Computed values

- a-InGaZnO4 obtained at a quenching rate of 3 K ps⁻¹, interstitial H (charge 0; as H on metal; nearest metals Zn at 1.7 Å, Ga at 2.1 Å, Zn at 2.8 Å, Ga at 3.2 Å and In at 3.4 Å): LAK on r2SCAN geometries (remark: not checked against measurements; a learned potential made the glass; this form is never the stable one in HSE06) standard deviation of the whole ESR pattern from In, Ga and H hyperfine splittings 16.3 mT, standard deviation of the whole ESR pattern from In, Ga and H hyperfine splittings (without the nucleus that adds most) 4.5 mT, participation ratio of the spin (as a share of a cell of about 170 atoms) 0.039
- clean (111) surface of copper, etch step HBr(g) → Br (on 3 Cu) + H (on 3 Cu) (HBr breaking its H-Br bond), in-plane supercell area: 0.88 nm2: r2SCAN+rVV10 (remark: not checked against measurements) adsorption energy before reaction (negative if bound) -0.31 eV, reaction energy (from the separated reactants to the product) -1.99 eV